Computed values

[DFT-PBE] ordered Ta₀.₅Nb₀.₅As₀.₂₅P₀.₇₅ (Cm), SL with (m, n) = (1, 1): density = 9.079 g/cm³, mean distance to the nearest neighbour = 2.548 Å, lattice constant a = 11.99 Å, lattice constant b = 3.365 Å, lattice constant c = 6.765 Å, β of the conventional cell = 106.4 °